Simulation summary

Task: estimate the DFT (PBEsol) result for HfNb4C3NH (Cm).
Answer: bulk elastic modulus 273 GPa

Q: What does r2SCAN meta-GGA give for Nb2Mo2O11 (P21212)?
A: The ΔHf is -2.44 eV per atom.

Q: What does r2SCANh give for In14Ga13SbP28 (R3) (spin-restricted)?
A: The ΔHf is -0.39 eV per atom.

Q: What does r2SCAN meta-GGA give for ScCu4Al (F-43m)?
A: The ΔHf is -0.31 eV per atom.

Q: What does HSE06 hybrid DFT give for RuC (F-43m)?
A: The theoretical band gap is 1.28 eV.

Q: What does r2SCAN meta-GGA give for GdCuGe24Si32P5H (P1)?
A: The ΔHf is 0.00 eV per atom.

Q: What does r2SCAN meta-GGA give for Ru2Ga2Al (I4/mmm)?
A: The volume per atom is 13.7 Å³ per atom.

Task: estimate the r2SCAN+U result for a neutral iron vacancy in MgFeO2 (Pmma).
Answer: vacancy-induced Δμ_tot 6 μB